First-principles data

| Formula | Symmetry | Case | Theory | Remark | Result |
|---|---|---|---|---|---|
| trigonal MgCdCuZn$_3$O$_6$ | P3 | - | SevenNet-0 (machine-learned potential) | - | isotropic shear modulus μ (Hill approximation) 28.20 GPa; Young's modulus (Voigt–Reuss–Hill average) 78.58 GPa; maximum phonon frequency at Γ (simulation cell) 498.2 cm-1; energy relative to the composition-weighted average of MgCd$_2$Zn$_3$O$_6$ and MgCu$_2$Zn$_3$O$_6$ in their P31m forms 0.556 meV/atom; polycrystalline Poisson's ratio ν (Hill average) 0.393; polycrystalline longitudinal sound velocity 5.532 km s⁻¹ |
| PbPdO2 | Imma | neutral Pb-on-Pd antisite, 32-atom cell | r2SCAN meta-GGA | doubtful: the average over energy may be far from the value at the Fermi level itself, and can even change the other way | N(E) within ~0.4 eV of E$_F$ 0.065 states/eV per atom |
| orthorhombic CoNiAs (cobalt nickel arsenide) | Pnma | (010) facet, 3.5 Å slab | v2-sregTM | - | N(E) within ~0.2 eV of E$_F$ 0.894 states/eV per atom; spin polarisation in the vicinity of the Fermi level -20.34 %; largest on-site spin moment 1.455 Bohr magnetons |
| orthorhombic Sr-Ca-Zn compound SrCa$_2$Zn$_2$ | Cmmm | - | PET-OMAD-S (machine-learned potential) | - | formation energy -0.17 eV/atom |
| H$_3$OBr | - | two-dimensional (2D) nanosheet | r2SCAN meta-GGA | doubtful | VBM depth below vacuum 8.03 eV |
| Mg3Pb5S8 | Amm2 | - | mBEEF | - | calculated largest E$_g$ near the Fermi energy 1.423 eV; calculated energy of the lowest unoccupied state relative to the highest occupied state 1.423 eV |
| Sb2Te5 | C2/m | - | SevenNet-l3i5+D3(BJ) (machine-learned potential) | - | mean atomic volume 33.1 Å^3/atom |
| hexagonal Nb$_2$CSi(11$\bar{2}$0) surface | P6$_3$/mmc | 8.0 Å slab | rev-vdW-DF2 | - | workfunction 4.20 eV |
| orthorhombic Sr$_2$Al$_2$O$_5$ (strontium aluminum oxide) | Ima2 | - | r2SCAN meta-GGA | doubtful | hole eff. mass (directional harmonic avg.) 1.436 m₀ |
| RuZn2Si | P63/mmc | (10-10) surface, 3.4 Å film | BEEF-vdW | doubtful | N(E) within ~0.2 eV of E$_F$ 0.424 states/eV per atom |
| monoclinic W$_2$Mo$_2$S$_7$Te | Pm | - | HSE06+D3(BJ) | - | calculated largest E$_g$ near the Fermi energy 1.090 eV; calculated energy of the lowest unoccupied state relative to the highest occupied state 1.090 eV |
| rhombohedral Pt-Pd-Bi compound PtPd$_3$Bi$_8$ | R$\bar{3}$ | silver dopant on a bismuth site (next to 1 Bi and 3 Pd), 1 in every 16 substituted | r²SCAN+SOC | doubtful: it includes the strain energy of another functional's geometry | ΔE$_{sub}$ 0.96 eV |
| orthorhombic Ba2SiO4 | Pnma | B substituting for Si, 1 in 4 | DFT (PBEsol) | - | total magnetic moment per cell 1 Bohr magnetons; largest on-site spin moment 0.343 Bohr magnetons |
| trigonal Hf$_2$W$_{10}$Mo$_9$C$_{21}$ (hafnium tungsten molybdenum carbide) | P3 | middle one of the dopant pairs | DFT (PBEsol) | - | N(E) within ~0.4 eV of E$_F$ 0.315 states/eV per atom |
| BaZnO2 | Pna21 | (100) surface, 15.8 Å film | HSE06 hybrid DFT | - | γ$_{surf}$ 0.43 J m⁻² |
| cubic Mg-Rh-Au compound Mg$_2$RhAu(110) surface | Fm$\bar{3}$m | 4.5 Å slab | r2SCAN meta-GGA | - | average nearest-neighbor distance ⟨d$_{NN}$⟩ 2.698 Å; separation of the film's two opposite outermost atomic planes 2.652 Å; smallest interatomic separation 2.674 Å |